DFT results

GGA-PBE run on BiF₆Zn (R-3), +2.4% uniaxial strain along [0001] finished: average volume per atom = 17.1 Å³/atom
AM05 run on NbS₂Se₂Ta, 2D sheet, -0.8% biaxial strain in its plane finished: electronic density of states near the Fermi level (within about 0.2 eV) = 0.524 states/eV per atom, strain energy per atom = 1.590 meV per atom, average in-plane stress (tensile positive) = -0.873 N/m